{"compound": "NbAg₂", "space_group": "#71", "method": "DFT-LDA", "density of electronic states g(E) within roughly 0.2 eV on either side of the Fermi level [states/eV per atom]": 0.480, "average Fermi velocity [10⁵ m/s]": 3.980}
{"compound": "PdZn2Al", "space_group": "P63/mmc", "method": "OFR2", "E_form [eV atom⁻¹]": -0.39}
{"compound": "Ti₄RuNiAl₆", "space_group": "#44", "method": "HSE06 hybrid DFT", "mean atomic volume [Å³/atom]": 14.9}
{"compound": "Ca₄CuO₅", "space_group": "#87", "method": "HSE06 hybrid DFT", "net spin moment [μB per atom]": 0.10}
{"compound": "VPd₇", "space_group": "#225", "method": "GGA-PBEsol", "compression modulus [GPa]": 200}
{"compound": "KNaMnCl₆", "space_group": "#149", "method": "GGA-PBEsol", "mean atomic volume [Å³/atom]": 27.9}
{"compound": "MoCr₂C", "space_group": "#63", "system": "+1.5% uniaxial deformation along [100], cell otherwise fixed", "method": "r2SCAN meta-GGA", "density of electronic states g(E) within roughly 0.2 eV on either side of the Fermi level [states/eV per atom]": 0.714, "total energy per atom referenced to zero strain [meV atom⁻¹]": 3.745, "uniaxial tensile stress (negative in compression) [GPa]": 7.645}
{"compound": "Ni", "system": "uniaxial [111] strain of -1.5%", "method": "BLYP", "density of electronic states g(E) within roughly 0.2 eV on either side of the Fermi level [states/eV per atom]": 1.662, "average Fermi velocity [10⁵ m/s]": 2.795, "spin polarization ratio near the Fermi energy [%]": -80.29, "highest spin moment of any atom [μ_B]": 0.616, "lab value": "unstrained Ni (fcc, Fm-3m): ordered moment = 0.6 μB (for Ni, 0 K, neutron diffraction)"}
{"compound": "Li₄Sr₄Bi₃Sb", "space_group": "#107", "system": "uniaxial [100] strain of +0.75%", "method": "GW (G₀W₀@r²SCAN)", "computed direct gap E_g,dir [eV]": 1.489}
{"compound": "O1-NiO₂", "system": "P3̄m1 before relaxation", "method": "DFT-LDA", "computed direct gap E_g,dir [eV]": 0.951}
{"compound": "Sn₂Cd₃Se₃Te₂", "space_group": "#166", "method": "PET-MAD-S 1.6 (machine-learned potential)", "E_form [eV atom⁻¹]": -0.46}
{"compound": "IrCu12Ga3", "space_group": "P4/mmm", "method": "SevenNet-0 (machine-learned potential)", "lowest optical phonon frequency at Γ (imaginary shown as negative) [cm^-1]": 36.16}
{"compound": "PdPtSi₂", "space_group": "#99", "system": "uniaxial [100] strain of -1%", "method": "SOGGA", "mean atomic volume [Å³/atom]": 13.9}
{"compound": "Ba₅As₂OTe", "space_group": "#123", "method": "HSE06 hybrid DFT", "computed direct gap E_g,dir [eV]": 1.133, "Hill shear modulus [GPa]": 21.27, "Hill-averaged Young's modulus [GPa]": 53.38, "stiffness matrix element C11 [GPa]": 77.22, "stiffness matrix element C12 [GPa]": 18.93, "stiffness matrix element C13 [GPa]": 18.31}
{"compound": "SnSe", "space_group": "#139", "method": "rev-vdW-DF2", "remark": "doubtful", "optical constant n at 589 nm": 4.809, "lab value": "SnSe (Pnma): refractive index = 3.8 (at 589 nm)"}
{"compound": "CrInTe4", "space_group": "P2/m", "method": "vdW-DF-cx", "net spin moment [μB per atom]": 0.00}